DFT results

Compound; Symmetry; Method; Bulk modulus B [GPa]
rhombohedral VSbO3; No. 148; r2SCAN+rVV10; 40